DFT results

Calculations on CuBiO$_2$ (space group Immm) with DFT-LDA (remark: doubtful: it includes the strain energy of another functional's geometry) yield a ΔH$_f$ of -1.0 eV per atom.